DFT results

amorphous InGaZnO4 (cooled at 270 K/ps), Ga atom (bonded to 4 O; 3.22 Å from the defect) at an O vacancy (charge +2; the missing O was bonded to 2 In and 1 Ga; nearest metals In at 2.6 Å, In at 2.6 Å, Zn at 2.8 Å, In at 2.9 Å and Ga at 3.1 Å); HSE06 on r²SCAN geometries (remark: such values missed their lab check; a learned potential made the glass; the sign means little, as η is near 1); C_Q(⁷¹Ga): -24.9 MHz
methylated amorphous SiO2 (a model of SiOCH), with 2.8 Si-CH3 and 1.4 OH per nm², reaction O-H* + Ru(acac)2(CO)2 → O-Ru(acac)(CO)2* + Hacac (Ru(acac)2(CO)2 = bis(acetylacetonato)dicarbonylruthenium), 1.45 nm² cell; r²SCAN+rVV10 (remark: this method missed its lab check on barriers; one patch of a glass that a learned potential made; the slab may have a lower form); reaction barrier from the adsorbed state: 1.28 eV; ETS relative to the separated reactants: 0.20 eV